Simulation summary

According to PBEsol, monoclinic ordered GeSe₀.₂₅Te₀.₇₅ (C2/m) (at 4 GPa) has a V/N of 23.1 Å^3/atom. At the PET-MAD-S 1.6+D3(BJ) (machine-learned potential) level, HfZrCl8 (P2) shows a V/N of 27.3 Å^3/atom.